{"compound": "chalcopyrite LiInSe2", "space_group": "I-42d", "system": "(110) surface", "method": "the study of adsorption in HSE06 (starting from r²SCAN+rVV10's structures)", "C adsorption energy (HSE06) [eV]": 5.71}
{"compound": "PdZnIn", "space_group": "Cmcm", "system": "(130) surface", "method": "the study of adsorption in HSE06 (starting from r²SCAN's structures)", "C adsorption energy (HSE06) [eV]": 4.31, "adsorption energy E_ads of CH₃ calculated with the HSE06 hybrid functional [eV]": 1.08, "HSE06 adsorption energy difference E_ads(C) − E_ads(CH₃) [eV]": 3.23}
{"compound": "Ni₂As", "space_group": "P6̄2m", "system": "(101̄1) surface plane", "method": "the study of adsorption in HSE06 (starting from r²SCAN's structures)", "C adsorption energy (HSE06) [eV]": 2.565, "adsorption energy E_ads of CH₃ calculated with the HSE06 hybrid functional [eV]": 0.58, "HSE06 adsorption energy difference E_ads(C) − E_ads(CH₃) [eV]": 1.99}
{"compound": "BaIr2Zn2", "space_group": "I4/mmm", "system": "(112) surface", "method": "the study of adsorption in HSE06 (starting from r²SCAN's structures)", "C adsorption energy (HSE06) [eV]": 1.70, "O adsorption energy (HSE06) [eV]": 0.46, "ΔΔE_ads(C − O) from HSE06 hybrid DFT [eV]": 1.233}
{"compound": "WNi₂", "space_group": "Immm", "system": "(110) surface plane", "method": "the study of adsorption in HSE06 (starting from r²SCAN's structures)", "C adsorption energy (HSE06) [eV]": 2.091, "adsorption energy E_ads of CH₃ calculated with the HSE06 hybrid functional [eV]": 0.02, "HSE06 adsorption energy difference E_ads(C) − E_ads(CH₃) [eV]": 2.07}